Computed values

vdW-DF2 run on β-Ga2O3 in C2/m, (100) surface, 6.0 Å film (remark: doubtful: it includes the strain energy of another functional's geometry) finished: specific surface energy = 0.5 J/m^2
RPBE run on gallium orthoniobate in #12, (100) slab, d_slab = 17.9 Å (remark: doubtful: it includes the strain energy of another functional's geometry) finished: specific surface energy = 0.9 J/m^2
PBE+D4 run on InAlN2 in #156 (remark: doubtful: it includes the strain energy of another functional's geometry) finished: ΔHf = -0.7 eV per atom
SevenNet-l3i5 (machine-learned potential) run on RuCuAl4 in P21/m finished: ΔHf = -0.3 eV per atom